When a vanadium dopant on a Mo site in monoclinic MoYN$_{3}$ [C2/c, No. 15] is calculated with the study of a defect (r2SCAN, against HSE06's band edges), the ΔH$_{f}$ of the defect at E$_{F}$ = E$_{VBM}$ + E$_{g}$/2 in its most favorable growth limit is 1.19 eV and the formation energy of the defect on its preferred site (Fermi level at midgap, most favourable chemical potentials) is 1.19 eV.
We ran r2SCAN meta-GGA on rhombohedral LuTlTe$_{2}$ [R-3m, No. 166] and found that its formation enthalpy is -1.17 eV atom⁻¹.
We ran r2SCAN meta-GGA on tetragonal MnMgGe [P4/nmm, No. 129] and found that its mass density is 4.80 g cm⁻³, its energy above the convex hull of competing phases is -36 meV atom⁻¹, its atomisation energy per atom is 3.24 eV atom⁻¹ and its total DOS at the Fermi energy is 0.29 per eV per atom.
We ran r2SCAN+rVV10 on the (0001) surface plane of rhombohedral Sn$_{2}$K$_{2}$O$_{3}$ (remark: the crystal distorts in a learned potential) and found that its electron affinity at the semilocal level is 1.35 eV and its ionisation energy I at the semilocal level is 2.66 eV.
When WTe7S8O32 [P1] is calculated with r2SCAN meta-GGA, the mass density is 4.06 g cm⁻³, the energy above the convex hull of competing phases is 124 meV atom⁻¹ and the atomisation energy per atom is 3.99 eV atom⁻¹.
When tetragonal BaP$_{2}$F$_{12}$ [P-4m2, No. 115] is calculated with r2SCAN+rVV10, the mean atomic volume is 14.7 Å3/atom.
We ran r2SCAN meta-GGA on the (01-12) surface plane of trigonal Ta$_{2}$MgSr$_{3}$O$_{9}$ [P-3m1, No. 164] and found that its surface energy γ is 1.16 J/m2.
We ran HSE06 hybrid DFT on tetragonal GaCd$_{2}$CuTe$_{4}$ [I-42m, No. 121] and found that its calculated energy gap is 1.34 eV.
We ran r2SCAN meta-GGA on cubic Ga$_{3}$Fe$_{13}$ [Pm-3m, No. 221] and found that its mean atomic volume is 12.0 Å3/atom.
When MAX-phase AlHf$_{2}$C is calculated with r2SCAN meta-GGA, the formation enthalpy is -0.78 eV atom⁻¹.
We ran HSEsol on monoclinic BaAs$_{2}$S$_{4}$ [Cc, No. 9] and found that its magnetic moment is 0.00 μ_B/atom.
We ran DFT-LDA on the (1 1 1) surface plane of D022 Pd$_{3}$Ta [I4/mmm, No. 139] and found that its electron work function is 4.88 eV.
We ran r2SCAN meta-GGA on Pd4PbAs3 [Imm2] and found that its G is 30 GPa and its E is 84 GPa.
When monoclinic SnLa$_{3}$Te$_{2}$ [C2/c, No. 15] is calculated with r2SCAN+rVV10 (remark: 99% if the elements aren't told apart), the proportion of the equilibrium particle surface occupied by the dominant facet type is 66 %.
When the (10-10) surface of Y2InSe [P63/mmc] is calculated with r2SCAN meta-GGA (remark: on (10−10), N next to Y, H to In and Y), the r2SCAN NH$_{3}$* dissociation barrier is 0.86 eV and the transition-state energy E$_{TS}$ for dissociative adsorption of NH$_{3}$ (r²SCAN) is -0.163 eV.
We ran a model fitted to full electron-phonon transport (PBEsol, on bands fitted to HSE06's, with spin-orbit coupling) on CdZnTe2 [I-42d] (carriers: holes) and found that its peak directionally averaged thermoelectric power factor for holes, predicted by a model fit to full matrix elements is 16 μW/(cm K²).